Simulation summary

| compound | case | theory | remark | ΣZPE(products) − ΣZPE(reactants) [kJ/mol] |
|---|---|---|---|---|
| the gas-phase oxidative addition Ir(acac)(CO)2 + NH3 → IrH(acac)(NH2)(CO)2 | acac: acetylacetonate | ωB97X-D3(BJ) | - | 2.4 |
| gas-phase SiH2Cl2 activation by Rh(CH2CHCH2)(CO)2 through oxidative addition to yield Rh(CH2CHCH2)(SiH2Cl)Cl(CO)2 | - | ωB97X-D3(BJ) | the path may end in a higher isomer of the product | 7.0 |
| gas-phase reaction Mo(CO)5 + Si(OH)(NH2)3 → MoH(OSi(NH2)3)(CO)5 | second reactant: a molecular model of a silanol on nitride; surface modeled: silicon nitride | ωB97X-D3(BJ) | the path may end in a higher isomer of the product | -6.7 |